crystal; space group; theory; noncollinear stabilization energy relative to the most stable collinear configuration [meV per magnetic atom]; energy gain of noncollinear order at fixed geometry [meV per magnetic atom]; energy lowering from the most stable planar or collinear to a non-coplanar spin structure [meV per magnetic atom]; energy gain ΔE of the lowest spin order identified, collinear or noncollinear, vs. the candidate's own order [meV per magnetic atom]; resultant moment per magnetic site with spin orientations relaxed [μ_B]; μ₀M (noncollinearity allowed) [T]
SrLaMnTaO₆; No. 7; r2SCAN; 0.0; 0.0; 0.0; 0.0; 0.00; 0.00
Cr₅N₆; No. 193; r2SCAN; 0.0; 0.0; 0.0; 0.0; 0.00; 0.00
Sc₂Mn₃Ir; No. 12; r2SCAN; 0.0; 0.0; 0.0; 0.0; 0.77; 0.28